Simulation summary

HSE06 on r2SCAN geometries predicts that an In atom (neighbours O at 2.12, 2.14, 2.16, 2.19, 2.27 and 2.34 Å; nearest metal Zn at 2.89 Å; 4.63 Å from the defect) at an O vacancy holding one H (charge 0; as H on metal; the missing O was bonded to 1 In, 1 Ga and 1 Zn; nearest metals Zn at 1.7 Å, In at 2.1 Å, Ga at 2.5 Å, Zn at 3.2 Å and Zn at 3.5 Å) in amorphous InGaZnO4 (cooled at 270 K/ps) (remark: not checked against measurements; a learned potential made the glass; this method's Ga and In couplings were 30 to 70% too small in two measured radicals; the isotropic part lacks core polarization; this form is never the stable one in HSE06) has an isotropic ¹¹⁵In HFCC of 51.2 MHz, a principal ¹¹⁵In hyperfine coupling constant of least magnitude of 50.5 MHz, an intermediate-magnitude principal value of the ¹¹⁵In hyperfine tensor of 50.9 MHz and a principal value of A(¹¹⁵In) with the largest magnitude of 52.1 MHz. DFT-r2SCAN predicts that an In atom (neighbours O at 2.08, 2.11, 2.19, 2.20, 2.34 and 2.35 Å; nearest metal In at 3.12 Å; 6.65 Å from the defect) at an O vacancy holding one H (charge 0; as H on metal; the missing O was bonded to 4 In; nearest metals In at 2.0 Å, In at 2.2 Å, In at 2.2 Å, In at 2.7 Å and Zn at 3.6 Å) in amorphous In-Zn oxide (In:Zn = 2:1) (remark: not checked against measurements; a learned potential made the glass; it may ionize in a larger cell; this method's Ga and In couplings were 30 to 70% too small in two measured radicals; the isotropic part lacks core polarization; this form is never the stable one in HSE06) has an isotropic ¹¹⁵In HFCC of 105 MHz, a principal ¹¹⁵In hyperfine coupling constant of least magnitude of 102 MHz, an intermediate-magnitude principal value of the ¹¹⁵In hyperfine tensor of 103 MHz and a principal value of A(¹¹⁵In) with the largest magnitude of 109 MHz. DFT-r2SCAN predicts that an In atom (neighbours O at 2.09, 2.16, 2.16, 2.31 and 2.57 Å; nearest metal Ga at 3.18 Å; 2.05 Å from the defect) with the most spin in its sphere at an O vacancy holding one H (charge 0; as H on metal; the missing O was bonded to 1 In, 1 Ga and 2 Zn; nearest metals In at 2.0 Å, In at 2.0 Å, Zn at 2.1 Å, Ga at 2.6 Å and Zn at 3.3 Å) in In-Ga-Zn oxide (amorphous, 1:1:2 metal atomic ratio) (remark: not checked against measurements; a learned potential made the glass; it may ionize in a larger cell; this method's Ga and In couplings were 30 to 70% too small in two measured radicals; the isotropic part lacks core polarization; this form is never the stable one in HSE06) has an isotropic ¹¹⁵In HFCC of 1971 MHz, a principal ¹¹⁵In hyperfine coupling constant of least magnitude of 1923 MHz, an intermediate-magnitude principal value of the ¹¹⁵In hyperfine tensor of 1928 MHz and a principal value of A(¹¹⁵In) with the largest magnitude of 2063 MHz. LAK on r2SCAN geometries gives an In atom (neighbours O at 2.08, 2.10, 2.11 and 2.17 Å; H at 1.95 Å; nearest metal Zn at 2.98 Å; 1.95 Å from the defect) at an O vacancy holding two H (charge +1; as two H on metals; the missing O was bonded to 2 In and 2 Zn; nearest metals Zn at 1.9 Å, In at 2.1 Å, In at 2.3 Å, Zn at 3.0 Å and Zn at 3.4 Å) in amorphous In-Zn oxide (In:Zn = 1:2) (remark: a learned potential made the glass; the isotropic part lacks core polarization; this form is never the stable one in HSE06) an isotropic ¹¹⁵In HFCC of -39.5 MHz, a principal ¹¹⁵In hyperfine coupling constant of least magnitude of -35.0 MHz, an intermediate-magnitude principal value of the ¹¹⁵In hyperfine tensor of -41.5 MHz and a principal value of A(¹¹⁵In) with the largest magnitude of -41.9 MHz. LAK on r2SCAN geometries predicts that the metal with the most spin at an O vacancy (charge +1) in amorphous InGaO_x (In/Ga = 1/1) (remark: not checked against measurements; a learned potential made the glass; the isotropic part lacks core polarization; such forms are almost never the stable ones; some sites may ionize in a larger cell) has an isotropic ¹¹⁵In hyperfine coupling (mean over 12 sites where that is In) of 3603 MHz, an isotropic ¹¹⁵In HFCC (minimum over 12 sites with In as that atom) of 1949 MHz, a maximum isotropic ¹¹⁵In hyperfine coupling constant among 12 sites where that atom is In of 7858 MHz and a scatter (1σ) of the isotropic ¹¹⁵In hyperfine coupling (over 12 sites where that is In) of 2111 MHz. LAK on r2SCAN geometries gives an In atom (neighbours O at 2.09, 2.09, 2.10, 2.14 and 2.34 Å; nearest metal Zn at 2.90 Å; 2.5 Å from the defect) at an O vacancy (charge +1; the missing O was bonded to 2 In and 2 Zn; nearest metals In at 2.0 Å, Zn at 2.0 Å, In at 2.5 Å, Zn at 2.7 Å and Zn at 3.1 Å) in In-Ga-Zn oxide (amorphous, 5:1:6 metal atomic ratio) (remark: not checked against measurements; a learned potential made the glass; it may ionize in a larger cell; the isotropic part lacks core polarization; this form is never the stable one in HSE06) an isotropic ¹¹⁵In HFCC of 407 MHz, a principal ¹¹⁵In hyperfine coupling constant of least magnitude of 391 MHz, an intermediate-magnitude principal value of the ¹¹⁵In hyperfine tensor of 393 MHz and a principal value of A(¹¹⁵In) with the largest magnitude of 436 MHz. DFT-r2SCAN gives an In atom (neighbours O at 2.07, 2.07, 2.12, 2.18 and 2.21 Å; nearest metal Zn at 3.03 Å; 4.06 Å from the defect) at an O vacancy (charge +1; the missing O was bonded to 2 In, 1 Ga and 1 Zn; nearest metals In at 1.7 Å, Ga at 1.8 Å, Zn at 2.6 Å, In at 2.6 Å and Ga at 3.7 Å) in In-Ga-Zn oxide (amorphous, 1:3:2 metal atomic ratio) (remark: not checked against measurements; a learned potential made the glass; this method's Ga and In couplings were 30 to 70% too small in two measured radicals; the isotropic part lacks core polarization; this form is never the stable one in HSE06) an isotropic ¹¹⁵In HFCC of -24.3 MHz, a principal ¹¹⁵In hyperfine coupling constant of least magnitude of -23.8 MHz, an intermediate-magnitude principal value of the ¹¹⁵In hyperfine tensor of -24.5 MHz and a principal value of A(¹¹⁵In) with the largest magnitude of -24.7 MHz. DFT-r2SCAN predicts that an In atom (neighbours O at 2.08, 2.14, 2.16, 2.18 and 2.19 Å; nearest metal Zn at 2.93 Å; 3.89 Å from the defect) at an O vacancy holding one H (charge 0; as H on metal; the missing O was bonded to 1 In and 2 Zn; nearest metals Zn at 1.8 Å, In at 2.2 Å, Zn at 2.5 Å, Zn at 2.8 Å and Zn at 3.0 Å) in In-Ga-Zn oxide (amorphous, 1:3:6 metal atomic ratio) (remark: not checked against measurements; a learned potential made the glass; it may ionize in a larger cell; this method's Ga and In couplings were 30 to 70% too small in two measured radicals; the isotropic part lacks core polarization; this form is never the stable one in HSE06) has an isotropic ¹¹⁵In HFCC of 132 MHz, a principal ¹¹⁵In hyperfine coupling constant of least magnitude of 125 MHz, an intermediate-magnitude principal value of the ¹¹⁵In hyperfine tensor of 127 MHz and a principal value of A(¹¹⁵In) with the largest magnitude of 145 MHz. DFT-r2SCAN predicts that an In atom (neighbours O at 2.14, 2.15, 2.18, 2.22 and 2.48 Å; nearest metal Zn at 2.90 Å; 5.97 Å from the defect) at an O vacancy holding one H (charge 0; as H on metal; the missing O was bonded to 3 In and 1 Zn; nearest metals Zn at 1.6 Å, In at 2.1 Å, In at 2.2 Å, In at 3.6 Å and In at 3.6 Å) in In-Ga-Zn oxide (amorphous, 4:1:1 metal atomic ratio) (remark: not checked against measurements; a learned potential made the glass; this method's Ga and In couplings were 30 to 70% too small in two measured radicals; the isotropic part lacks core polarization; this form is never the stable one in HSE06) has an isotropic ¹¹⁵In HFCC of 476 MHz, a principal ¹¹⁵In hyperfine coupling constant of least magnitude of 442 MHz, an intermediate-magnitude principal value of the ¹¹⁵In hyperfine tensor of 443 MHz and a principal value of A(¹¹⁵In) with the largest magnitude of 542 MHz. DFT-r2SCAN predicts that an In atom (neighbours O at 2.06, 2.10, 2.12, 2.21 and 2.27 Å; nearest metal Zn at 3.09 Å; 4.78 Å from the defect) at an O vacancy (charge +1; the missing O was bonded to 1 In and 3 Zn; nearest metals In at 1.9 Å, Zn at 2.2 Å, Zn at 2.5 Å, Zn at 2.5 Å and In at 3.3 Å) in amorphous In-Zn oxide (In:Zn = 1:3) (remark: not checked against measurements; a learned potential made the glass; it may ionize in a larger cell; this method's Ga and In couplings were 30 to 70% too small in two measured radicals; the isotropic part lacks core polarization; this form is never the stable one in HSE06) has an isotropic ¹¹⁵In HFCC of 209 MHz, a principal ¹¹⁵In hyperfine coupling constant of least magnitude of 207 MHz, an intermediate-magnitude principal value of the ¹¹⁵In hyperfine tensor of 208 MHz and a principal value of A(¹¹⁵In) with the largest magnitude of 213 MHz. LAK on r2SCAN geometries predicts that an In atom (neighbours O at 2.09, 2.10, 2.13, 2.14 and 2.16 Å; nearest metal Zn at 3.28 Å; 5.2 Å from the defect) at an O vacancy (charge +1; the missing O was bonded to 1 In, 1 Ga and 2 Zn; nearest metals Ga at 2.0 Å, Zn at 2.1 Å, Zn at 2.3 Å, In at 2.6 Å and Ga at 3.3 Å) in In-Ga-Zn oxide (amorphous, 3:1:2 metal atomic ratio) (remark: not checked against measurements; a learned potential made the glass; the isotropic part lacks core polarization; this form is never the stable one in HSE06) has an isotropic ¹¹⁵In HFCC of 46.5 MHz, a principal ¹¹⁵In hyperfine coupling constant of least magnitude of 45.0 MHz, an intermediate-magnitude principal value of the ¹¹⁵In hyperfine tensor of 45.4 MHz and a principal value of A(¹¹⁵In) with the largest magnitude of 49.0 MHz. HSE06 on r2SCAN geometries gives an In atom (neighbours O at 2.08, 2.13, 2.15, 2.25 and 2.27 Å; nearest metal Ga at 2.85 Å; 2.31 Å from the defect) at an O vacancy (charge +1; the missing O was bonded to 1 In, 2 Ga and 1 Zn; nearest metals Ga at 1.8 Å, In at 2.3 Å, Zn at 2.7 Å, Ga at 2.8 Å and Zn at 3.2 Å) in In-Ga-Zn oxide (amorphous, 1:4:1 metal atomic ratio) (remark: not checked against measurements; a learned potential made the glass; this method's Ga and In couplings were 30 to 70% too small in two measured radicals; the isotropic part lacks core polarization; this form is never the stable one in HSE06) an isotropic ¹¹⁵In HFCC of 1069 MHz, a principal ¹¹⁵In hyperfine coupling constant of least magnitude of 1030 MHz, an intermediate-magnitude principal value of the ¹¹⁵In hyperfine tensor of 1034 MHz and a principal value of A(¹¹⁵In) with the largest magnitude of 1143 MHz.